## TlCdHfF7 (space group Cmcm)
r2SCAN results
computed minimum direct band gap with spin-orbit coupling: 5.38 eV